With DFT (r2SCAN), we obtain for an O atom (bonded to 3 In and 1 Zn at 1.90 to 2.27 Å) in amorphous 3:1:2 indium-gallium-zinc oxide (defect-free quenched configuration #6) (remark: such values missed their lab check; a learned potential made the glass; the sign means little, as η is near 1) a ¹⁷O quadrupolar coupling constant C_Q of -1.52 MHz and an asymmetry ηQ of the quadrupole coupling tensor of 0.94. Calculations on an O atom (bonded to 1 In and 3 Zn; 3.52 Å from the defect) at an O vacancy holding one H (charge -1; as H on metal; the missing O was bonded to 1 In and 3 Zn; nearest metals In at 1.4 Å, Zn at 1.8 Å, Zn at 2.1 Å, Zn at 2.7 Å and Zn at 3.3 Å) in indium zinc oxide (amorphous, 1 In per 3 Zn) with DFT (r2SCAN) (remark: such values missed their lab check; a learned potential made the glass; it may ionize in a larger cell; metals trap two of the electrons, and in HSE06 such forms are almost never as stable as charge +1; the sign means little, as η is near 1) yield a ¹⁷O quadrupolar coupling constant C_Q of -2.29 MHz and an asymmetry ηQ of the quadrupole coupling tensor of 0.96. Calculations on an O atom (bonded to 4 Zn; 3.01 Å from the defect) at an O vacancy (charge 0; the missing O was bonded to 2 Ga and 1 Zn; nearest metals Ga at 1.4 Å, Ga at 1.6 Å, Zn at 1.7 Å, Zn at 3.3 Å and Zn at 3.4 Å) in gallium zinc oxide (amorphous, 1 Ga per 5 Zn) with HSE06 on r²SCAN geometries (remark: such values missed their lab check; a learned potential made the glass) yield a ¹⁷O quadrupolar coupling constant C_Q of -2.22 MHz. Calculations on an O atom (bonded to 1 In, 1 Ga and 1 Zn; 2.56 Å from the defect) at an O vacancy holding two H (charge 0; as two H on metals; the missing O was bonded to 2 In, 1 Ga and 1 Zn; nearest metals Ga at 1.7 Å, Zn at 2.1 Å, In at 2.5 Å, In at 2.8 Å and Ga at 2.9 Å) in amorphous InGaZnO4 of low density (5.53 g/cm³) with DFT (r2SCAN) (remark: such values missed their lab check; a learned potential made the glass) yield a ¹⁷O quadrupolar coupling constant C_Q of 5.96 MHz and an asymmetry ηQ of the quadrupole coupling tensor of 0.34. Calculations on an O atom (bonded to 4 In; to 2 In and 1 Zn without the defect; 3.47 Å from the defect) at interstitial H (charge -1; as a hydroxyl; nearest metals In at 2.5 Å, Zn at 2.5 Å, In at 2.9 Å, Zn at 3.0 Å and In at 3.2 Å) in amorphous 2:2:1 indium-gallium-zinc oxide with HSE06 on r²SCAN geometries (remark: such values missed their lab check; a learned potential made the glass; metals trap two of the electrons, and in HSE06 such forms are almost never as stable as charge +1; includes a lasting rearrangement of the glass) yield a ¹⁷O quadrupolar coupling constant C_Q of 1.49 MHz. Calculations on an O atom (bonded to 3 Ga; 3.32 Å from the defect) at an O vacancy (charge +2; the missing O was bonded to 3 Ga; nearest metals Ga at 2.2 Å, Ga at 2.4 Å, Ga at 2.7 Å, Ga at 3.4 Å and Ga at 3.5 Å) in amorphous Ga2O3 with LAK on r²SCAN geometries (remark: such values missed their lab check; a learned potential made the glass) yield a ¹⁷O quadrupolar coupling constant C_Q of 3.12 MHz. With DFT (r2SCAN), we obtain for an O atom (bonded to 2 In and 1 Ga; 2.74 Å from the defect) at interstitial H (charge -1; as a hydroxyl; nearest metals Ga at 2.3 Å, In at 2.5 Å, In at 2.7 Å, In at 2.7 Å and In at 2.9 Å) in amorphous In-Ga oxide (In:Ga = 1:1) (remark: such values missed their lab check; a learned potential made the glass; metals trap two of the electrons, and in HSE06 such forms are almost never as stable as charge +1) a ¹⁷O quadrupolar coupling constant C_Q of 5.66 MHz and an asymmetry ηQ of the quadrupole coupling tensor of 0.81. Calculations on an O atom (bonded to 1 In and 2 Ga; 3.64 Å from the defect) at an O vacancy (charge 0; the missing O was bonded to 3 In; nearest metals In at 1.8 Å, In at 2.0 Å, In at 2.6 Å, Ga at 3.4 Å and Ga at 4.0 Å) in amorphous 1:2:1 indium-gallium-zinc oxide with LAK on r²SCAN geometries (remark: such values missed their lab check; a learned potential made the glass; includes a lasting rearrangement of the glass) yield a ¹⁷O quadrupolar coupling constant C_Q of 4.89 MHz.